DFT results

| Crystal | Space group | Case | Method | Result |
|---|---|---|---|---|
| chalcopyrite copper indium diselenide | No. 122 | Ge on the In site (GeIn), 1-in-8 replacement | DFT-PBEsol | a-axis lattice constant 5.765 Å; unit-cell parameter c 11.56 Å; average distance from the impurity site to the 4 nearest atoms 2.570 Å; lattice volume change on a per-atom basis -0.462 % |
| K5BaSrSb3 | No. 119 | - | PBE+D4 | atomic volume 43 Å^3/atom |